Computed values

With DFT (PBE), we obtain for Ba₂YbF₆ (P3̄m1, no. 164) a density of 6.01 g/cm³, an energy above competing phases of 109 meV/atom, a cohesive energy of 5.09 eV/atom and a states at Fermi level of 0.21 per eV per atom.
With DFT (r2SCAN), we obtain for BaPd₂Ge₂ (I4/mmm, no. 139) a density of 7.38 g/cm³, a cohesive energy of 4.29 eV/atom and a states at Fermi level of 0.55 per eV per atom.
Calculations on La₂CuO₃F₂ (Cccm, no. 66) with DFT (r2SCAN) yield a density of 6.72 g/cm³ and a cohesive energy of 5.97 eV/atom.
Calculations on W₂NiB₂ (Immm, no. 71) with DFT (r2SCAN) yield a density of 14.54 g/cm³, an energy above competing phases of -36 meV/atom, a cohesive energy of 7.05 eV/atom and a states at Fermi level of 0.29 per eV per atom.